DFT results

HfAg3NaS4 (No. 215); DFT (r2SCAN); static relative permittivity 6.8
In2V2N (No. 166); DFT (r2SCAN); density 7.301 g cm⁻³; average nearest-neighbor distance 2.337 Å; a 3.158 Å; cell parameter along the c axis 27.30 Å; average V-site bond length (3 nearest neighbors) 2.016 Å